Simulation summary

Within GGA-PBEsol, Ir2BiO6 (space group #162) (remark: not the ground state) is found to have a volume of 12.7 Å³/atom.
Within r²SCAN, UAl2 (space group Fd-3m) is found to have a density of states within about 0.4 eV of the Fermi level of 1.496 states/eV per atom, a spin polarisation near the Fermi level of 58.66 % and a largest spin moment on one atom of 2.408 μB.
Sb substituting for Ge in Na2CdGeSe4 (space group #82) (sublattice concentration 1/4) was studied in DD-r2SCANH, where its theoretical gap between filled and empty levels equals 1.196 eV, its net spin moment of the cell equals 1 μB and its largest spin moment on one atom equals 0.162 μB.
Within GGA-PBEsol, Ir6Pt4NiPd (space group #2) is found to have a bulk modulus of 322 GPa.
Within MS-PBEl, Hf2NbMo3 (space group #166) is found to have a density of states within about 0.4 eV of the Fermi level of 0.710 states/eV per atom.
In2Ga4Te3Se3 (space group #8) was studied in rev-vdW-DF2, where its theoretical band gap equals 0.59 eV.
Within PET-OMat-S (machine-learned potential), Ti substituting for Al in ordered In0.8Al0.2Sb (space group #82) (sublattice concentration 1/4) is found to have a substitution energy of 0.73 eV.
Within LDA, a neutral Na-on-Al antisite in NaAlPb2O6 (space group #146) (periodic cell with 40 atoms) is found to have a net spin moment of the cell of 2 μB and a largest spin moment on one atom of 0.485 μB.
Within r²SCAN, the (010) surface of HfTi2SiO8 (space group Imm2) (9.7 Å film) is found to have a theoretical band gap of 1.52 eV.
Within GGA-PBEsol, the (110) surface of Ta5VMo4 (space group P4/mmm) (4.5 Å film) (remark: doubtful) is found to have a density of states within about 0.2 eV of the Fermi level of 1.330 states/eV per atom.
Within GGA-PBEsol, Ca substituting for Sc (next to 6 Cl) in Sc7NiCl12 (space group #148) (sublattice concentration 1/14) is found to have a net spin moment of the cell of 1 μB and a largest spin moment on one atom of 0.409 μB.
Within MS-PBEl, the (001) surface of PdHg (space group P213) (13.0 Å film) (remark: doubtful: it includes the strain energy of another functional's geometry) is found to have a surface energy of 0.63 J/m2.
Within MACE-MPA-0 (machine-learned potential), S substituting for Te in Cu2ZnAlTe4 (space group I-42m) (1 in 16) is found to have a substitution energy of -0.46 eV.
SrRhGa (space group #129) was studied in r²SCAN, where its volume equals 23.9 Å³/atom.
Within GGA-PBEsol, TaSiGe (space group P3112) is found to have a bulk modulus of 181 GPa.
Zn substituting for Cu in ScCu4In (space group #216) (sublattice concentration 1/16) was studied in GGA-PBEsol, where its substitution energy equals 0.17 eV.